{"compound": "tetragonal Pt₂MgGa", "space_group": "P4/mmm", "method": "PET-OMat-S (machine-learned potential)", "atomic volume [A^3/atom]": 15.6}
{"compound": "trigonal NaHf₂N₃", "space_group": "P-3m1", "method": "BLYP", "atomic volume [A^3/atom]": 13.1}